uncovered (110) face of tungsten, surface W atom (bonded to 10 W, and to Cl and Sn of the adsorbate; 0.1 Å above the adsorbate-free surface's top heavy atom; one of 2 alike) beside reacted SnCl4 (split into Sn (on W) and 4 × Cl (on W)), surface coverage 0.88 nm⁻²
functional: r2SCAN on r2SCAN+rVV10 geometries
remark: other products may be lower
ground-state Bader charge of W: 0.07 e
Bader charge of W with the core hole (hole charge included): -0.52 e
spread of initial-state W 4f7/2 binding-energy shifts over like sites (maximum minus minimum): 0.12 eV